Simulation summary

BN₃Zr₄ in #221 by r²SCAN => r.m.s. velocity on the Fermi surface 6.84 10⁵ m/s, Drude plasma frequency for E ∥ a 5.34 eV, b-axis plasma energy ħω_p 5.34 eV, plasma energy along the c direction 5.34 eV